DFT results

r2SCAN gives the recoil ejection of Cl from the surface of MgO(100) slab, bare before O was replaced by 2 Cl at 0.7 per nm² (PKA: outermost Cl with 2 Cl–Mg bonds to the surface, direction: outward normal, cell: 1.41 nm², temperature: 0 K) a mean length of its Cl-Mg bonds to the surface before the kick of 2.58 angstrom, an atoms-in-molecules (AIM) charge on the kicked Cl before the impulse of -0.89 e and an avg. Bader charge (bonded Mg neighbors, pre-kick) of 1.69 e.